Simulation summary

PBEsol predicts that a (11$\bar{2}$0) slab of RbRuF$_6$ (~8 Å thick, outermost F replaced by Cl) has an ionisation energy of 7.13 eV.
r2SCAN gives a (100)-oriented ordered In$_{0.8}$Ga$_{0.2}$P surface in No. 119 (film thickness 4.1 Å) an ionisation energy of 5.57 eV.
r2SCAN predicts that the (11-20) surface of BaZnGe in P63/mmc (4.4 Å film) has an ionisation energy of 2.73 eV.
r2SCAN+D3(BJ)+SOC predicts that substitutional Cl on the Br site (next to 3 Na and 3 Sn) in a sheet of NaSnBr3 (sodium tin bromide) (1 of 12 replaced) has an ionisation energy of 6.48 eV.
r2SCAN gives a (100)-oriented Cs$_2$UO$_4$ surface in No. 139 (film thickness 10.9 Å) an ionisation energy of 3.46 eV.
r2SCAN gives the (010) surface of Ga3Al2P5 in Imm2 (9.6 Å film) an ionisation energy of 5.82 eV.
HSEsol predicts that the (110) surface of CaSiN2 in I-42d (9.2 Å film) has an ionisation energy of 5.15 eV.
r2SCAN gives a (11$\bar{2}$0)-oriented ZnGeN$_2$ surface in No. 160 (film thickness 4.8 Å) an ionisation energy of 5.77 eV.
r2SCAN predicts that a (010)-oriented Sc$_3$NO$_3$ surface in No. 11 (film thickness 4.7 Å) has an ionisation energy of 5.13 eV.
r2SCAN predicts that a (001)-oriented LiScF$_4$ surface in No. 88 (film thickness 12.5 Å) has an ionisation energy of 9.70 eV.
LDA predicts that a sheet of W2MoS4Te2 (remark: doubtful) has an ionisation energy of 4.95 eV.
optB88-vdW predicts that a (110)-oriented TiSnS$_3$Se surface in No. 44 (film thickness 15.1 Å) has an ionisation energy of 6.24 eV.
PBEsol predicts that a (10$\bar{1}$0) slab of RbVBr$_3$ (~13 Å thick, outermost Rb replaced by K) has an ionisation energy of 2.81 eV.
r2SCAN+D3(BJ) predicts that a (11$\bar{2}$0)-oriented MgBeZnTe$_3$ surface in No. 156 (film thickness 8.5 Å) has an ionisation energy of 5.72 eV.
LDA gives a sheet of SnSSe in C2/c (3 layers) an ionisation energy of 6.48 eV.
LDA gives the (11-20) surface of KNaCd2Sb2 in P-3m1 (9.6 Å film) an ionisation energy of 3.98 eV.